Computed values

| Compound | Symmetry | Theory | Remark | E_mix (ref. NaScTi2O6 and NaScSn2O6, both R3) [meV/atom] |
|---|---|---|---|---|
| Na2Sc2TiSn3O12 | R3, #146 | vdW-DF3-opt2 | doubtful: it includes the strain energy of another functional's geometry | 3.573 |